Calculations on RbMgCuTe2 [I-4m2] with PET-MAD-S 1.6 (machine-learned potential) yield a bulk modulus of 25 GPa.
With v2-sregTM, we obtain for CrPt2In [P4/mmm] a largest spin moment on one atom of 3.553 μB.